First-principles data

At the RPBE//rev-vdW-DF2 level, SiBr2N(CH3)2(ads) → SiBrN(CH3)2(ads) + Br(ads) on Si-terminated C54-phase TiSi2(111) (remark: not checked against measurements) shows a reaction energy (each species adsorbed separately) of 0.11 eV.
According to optB88-vdW//rev-vdW-DF2, the reaction RuO(tmm)* → RuO* + tmm* on Ru(10-15) (tmm: trimethylenemethane) (remark: this method puts whole depositions too far uphill) has a reaction energy (each species adsorbed separately) of -0.11 eV.
According to rev-vdW-DF2, the surface reaction RhF6(ads) + H(ads) → RhF5(ads) + HF(ads) on Rh(111) (remark: this method puts whole depositions too far uphill) has a reaction energy (each species adsorbed separately) of -0.99 eV.
According to r2SCAN+rVV10//rev-vdW-DF2, CH2CH* → C2H2* + H* on the Si-terminated Mo3Si(110) surface (remark: not checked against measurements) has a reaction energy (each species adsorbed separately) of 0.33 eV.
At the RPBE//r2SCAN+rVV10 level, the etch step (*NH)(*O)SiF2 + H2O(g) → (*NH)SiF2(OH) + *OH (H2O breaking the Si-O back bond; once the site has reacted with 1 HF) on amorphous Si2N2O with 1.7 NH2, 3.4 OH and 3.4 NH per nm² (at the Si that starts bonded to F at 1.58, F at 1.60, O at 1.62 and N at 1.68 Å, whose 1.62 Å bond breaks, 1.18 nm² cell) (remark: not checked against measurements; its edge-sharing tetrahedra may be unusually reactive; one patch of a glass that a learned potential made; one site of one small amorphous model; the surface is metastable, as it has a lower form) shows a reaction energy (from the separated reactants to the product) of 0.49 eV.
At the RPBE//r2SCAN+rVV10 level, the etch step *MoOF2 + *F → MoOF3(g) (the Mo is an adatom, and takes F from the terrace) on (110) surface of molybdenum carrying 3.6 F per nm² on the terrace (1.12 nm² surface cell) (remark: not checked against measurements; a structure isn't fully relaxed) shows a reaction energy (to the adsorbed products, before desorption) of 0.26 eV.
According to optB88-vdW//rev-vdW-DF2, Al(CH3CH(CH2)CH3)2I* → Al(CH3CH(CH2)CH3)I* + CH3CH(CH2)CH3* on the Al-terminated Al3Ti(110) surface (remark: this method puts whole depositions too far uphill) has a reaction energy (each species adsorbed separately) of -0.30 eV.
At the HSE06-D3(BJ)//r2SCAN+rVV10 with a CCSD(T) cluster correction level, the etch step (*Si)2(*SiCl)Si• + FNO(g) → (*Si)2(*SiCl)SiF + NO(g) (the dangling bond taking F from FNO) on Cl-Si(100) surface (2×1, 1 Cl on each dimer atom) (1.18 nm² surface cell) (remark: not checked against measurements; its electronic state is in doubt) shows a reaction energy (from the separated reactants to the adsorbed products, before desorption) of -3.27 eV and a desorption energy of the gaseous product of 0.07 eV.